1. BiCdBr (#8): r2SCAN+rVV10 formation energy relative to the convex hull 68 meV per atom, crystal binding energy relative to isolated atoms 2.24 eV atom⁻¹, ρ 6.80 g/cm³, SOC-corrected formation energy -0.437 eV atom⁻¹
2. elpasolite Cs2LiYCl6: r2SCAN+rVV10 electric field gradient (EFG) Vzz at cesium nuclei 0.00 ×10²¹ V/m², electric field gradient (EFG) Vzz at lithium nuclei 0.00 ×10²¹ V/m², electric field gradient (EFG) Vzz at yttrium nuclei 0.00 ×10²¹ V/m², electric field gradient (EFG) Vzz at chlorine nuclei 4.27 ×10²¹ V/m², ηQ(Cl) 0.00, absolute value of the nuclear quadrupole coupling constant of chlorine 8.44 MHz
3. CrRu4Al3 (#139): DFT-r2SCAN incompressibility 242 GPa
4. Sr2P7Br (#11): DFT-r2SCAN mean atomic volume 24 Å^3/atom